Computed values

When CdBi₂PbO₆ (R3, no. 146) is calculated with WC, the average electron effective mass is 2.95 m_e.

We ran r2SCAN meta-GGA on AgZn₃InSe₅ (P1, no. 1) and found that its average electron effective mass is 0.11 m_e.

When Sr₃SSe₂ (Immm, no. 71) is calculated with r2SCAN meta-GGA (remark: doubtful), the average electron effective mass is 0.40 m_e.

We ran TASK on ordered Ga₀.₂Al₀.₈As (I4̄m2, no. 119) (remark: doubtful) and found that its average electron effective mass is 0.32 m_e.

We ran r2SCAN meta-GGA on yttrium orthoaluminate (P3m1, no. 156) and found that its average electron effective mass is 0.41 m_e.

When lithium thioindate (P4̄m2, no. 115) is calculated with r2SCAN+SOC, the average electron effective mass is 0.25 m_e.

We ran HISS on Rb₂PbCd₂Te₄ (C2/m, no. 12) (remark: doubtful) and found that its average electron effective mass is 0.36 m_e.

We ran TASK on TiIrCdAl (F-43m) and found that its average electron effective mass is 1.35 m_e.

When KIrO₂ (P6₃/mmc, no. 194) is calculated with WC, the average electron effective mass is 1.19 m_e.

When Rb₂SBr₄I₂ (C2/m, no. 12) is calculated with r2SCAN meta-GGA (remark: doubtful), the average electron effective mass is 0.31 m_e.

We ran LMBJ on Mg2Ge2PBi2As (C2) and found that its average electron effective mass is 0.06 m_e.

When ordered K₃AgI₀.₅Br₁.₅ (C2, no. 5) is calculated with r2SCAN+D4, the average electron effective mass is 0.80 m_e.